WO<sub>2</sub>I<sub>2</sub>(ads) → WO<sub>2</sub>I(ads) + I(ads) on Si-terminated tetragonal WSi<sub>2</sub>(112)
functional: RPBE//rev-vdW-DF2
remark: the surface itself rearranges; the saddle is mainly another motion than the bond's breaking
activation energy (E<sub>a</sub>) relative to the adsorbed reactant state: 0.29 eV

F interstitial at the coincidence-site-lattice interface between RuAl(110) and Ti-terminated TiN(111), one solute per 1.64 nm² of interface, lattice-matched at 13:21 surface cells with a 11.3° twist, mismatch strain of 1.7% and -1.2% taken up by TiN
functional: DFT (PBEsol)
remark: the same calculation in r2SCAN missed its lab check; an idealized interface, with no sites tried inside the TiN; the conductor would break within itself first
Rice-Wang change in work of separation per solute atom, solute on the TiN fracture surface (negative if embrittling): -3.36 eV

amorphous InGaZnO4 of low density (4.75 g/cm³), Ga atom (bonded to 4 O; 3.20 Å from the defect) at an O vacancy (charge +2; the missing O was bonded to 1 In, 1 Ga and 1 Zn; nearest metals Zn at 1.9 Å, In at 2.2 Å, Ga at 2.5 Å, Ga at 3.2 Å and Ga at 3.3 Å)
functional: HSE06 on r²SCAN geometries
remark: such values missed their lab check; a learned potential made the glass
NQCC C_Q for Ga-71: 18.3 MHz

gas-phase dissociative ionization e⁻ + HfCp(NH2) → HfCp + NH2⁺ + 2 e⁻
functional: r²SCAN-D4//ωB97X-D3(BJ)
remark: not checked against measurements
thermochemical onset at 0 K: 15.50 eV